Computed values

[r2SCAN+rVV10] orthorhombic CuInTeS (I212121): S NQCC (absolute value) = 11.6 MHz, highest S NQR frequency = 5.96 MHz
[DFT-r2SCAN] orthorhombic AmPt (Cmcm): average Bader volume of Am = 21.4 Å³, average Bader volume of Pt = 25.7 Å³
[r2SCAN+rVV10] monoclinic TlAsS2 (P21/c): avg. Bader charge (Tl) = 0.61 e, avg. Bader charge (As) = 0.84 e, avg. Bader charge (S) = -0.73 e
[DFT-r2SCAN] orthorhombic TlCuSbS3 (Cmcm): ΔHf = -0.29 eV/atom